Computed values

Task: estimate the GGA-PBEsol result for ScPdIn in Cmcm.
Answer: cell volume per atom 18.6 Å³/atom